PET-MAD-S 1.6 (machine-learned potential) run on Si2GeSn (Pmm2), neutral Sn vacancy (VSn) (next to 2 Ge and 2 Sn), 32-atom simulation cell, with respect to the elemental phases finished: energy of formation = 0.73 eV
SevenNet-l3i5 (machine-learned potential) run on SrMgPdAg (11-20) (R3m), 11.5 Å thick film finished: surface energy γ = 0.55 J/m2
HSE12s run on Sc3Au2Cu (110) (P4/mmm), 4.7 Å thick film (remark: doubtful: it includes the strain energy of another functional's geometry) finished: surface energy γ = 1.26 J/m2
HSE06 run on Ca3Cu2Al7 (C2/m), Pd substituting for Cu, 1 in 6 finished: substitution energy E_sub = -1.58 eV
GGA-PBEsol run on Co3Al4 (C2/m) finished: electronic density of states near the Fermi level (within about 0.4 eV) = 0.715 states/eV per atom
r²SCAN run on Ti5Mn4Cu (P4/mmm) (remark: doubtful) finished: formation energy = -0.14 eV atom⁻¹
r2SCAN+SOC run on Y6P3TeSe2 (P-1), Br-on-Se substitution (BrSe), site fraction 1/6 (remark: doubtful: it includes the strain energy of another functional's geometry) finished: substitution energy E_sub = 1.20 eV
HSE06+D3 run on In2TeSe (P63mc), free-standing 2D crystal, 1L finished: average electron effective mass = 0.18 m_e
GGA-PBEsol run on MnFe2Ga (Immm) finished: calculated bandgap energy = 0.00 eV
GGA-PBEsol run on ZnCN2 (110) (I-42d), 6.2 Å thick film (remark: doubtful: the cells may differ in a second way, such as a distortion that only some of them made, so their differences needn't come from the stated change) finished: CBM depth below vacuum = 2.75 eV
HSE06 run on Mg4HfAg5 (101) (P4/mmm), 6.3 Å thick film finished: calculated bandgap energy = 0.00 eV
r²SCAN run on Sc3InN4 (C2/c) finished: lattice parameter a = 11.12 Å, unit-cell parameter b = 6.440 Å, cell parameter along the c axis = 5.579 Å, mass density = 5.388 g/cm3, avg. NN distance rNN = 2.232 Å, angle β between the conventional lattice vectors a and c = 109.4 deg
HISS run on Na5InO4 (Pmmn) finished: calculated min. direct gap = 4.132 eV
GGA-PBEsol run on NiAs-type AlP (P63/mmc), neutral Al-on-P antisite, 72-atom cell finished: electronic density of states near the Fermi level (within about 0.4 eV) = 0.153 states/eV per atom
GGA-PBEsol run on Sr2OsH6 (110) (Fm-3m), 10.7 Å thick film finished: CBM depth below vacuum = 1.96 eV
r²SCAN run on BeCu2SnTe4 (I-4), S substituting for Te, 1 in 16 finished: lattice parameter a = 5.987 Å, cell parameter along the c axis = 11.81 Å, ⟨d⟩ from the doped site to its 4 NNs = 2.334 Å, lattice volume change on a per-atom basis = -2.261 %
LDA run on Zr2TiGeO8 (C222), neutral Zr-on-Ti antisite, 48-atom cell, from the pure elements (remark: doubtful: it includes the strain energy of another functional's geometry) finished: energy of formation = -1.26 eV
GGA-PBEsol run on HfAg3S4 (P-43m), neutral Hf vacancy (VHf), 32-atom simulation cell, with respect to the elemental phases finished: energy of formation = 7.34 eV
BEEF-vdW run on YAlCO (P63mc), (11-20) surface, 3.4 Å film finished: calculated bandgap energy = 1.26 eV
PET-OMat-S (machine-learned potential) run on Mg2Hf2Zn3Cd (Fmmm) finished: modulus of rigidity (Hill average) = 42.26 GPa, Hill-averaged Young's modulus = 107.7 GPa, largest normal-mode wavenumber at the simulation cell's Brillouin-zone center = 261.3 cm⁻¹, mixing energy relative to MgHfZn2 and MgHfCd2 in the P4/mmm structure = 22.36 meV/atom, polycrystalline Poisson's ratio ν (Hill average) = 0.274, polycrystalline longitudinal sound velocity = 4.145 km s⁻¹
LDA run on AgIn5Sb (100) (I4mm), 4.9 Å thick film (remark: doubtful: the cell's symmetry or starting geometry may have kept it from a lower structure) finished: work function Φ = 4.13 eV
r2SCAN+rVV10 run on BaPdO3 (P63mc), (11-20) surface, 11.3 Å film finished: calculated min. direct gap = 1.500 eV
rVV10 run on HfSnPt2S8 (P1), neutral S interstitial, 24-atom cell finished: calculated largest Eg near the Fermi energy = 0.610 eV, calculated E_LUMO − E_HOMO = 0.610 eV
HISS+SOC run on Sc3Ga2N5, (001) film, about 8 Å thick ({110} on the underlying cubic axes), with Sb for the outermost N (remark: doubtful: this k-mesh is coarse for a metal) finished: work function Φ = 4.82 eV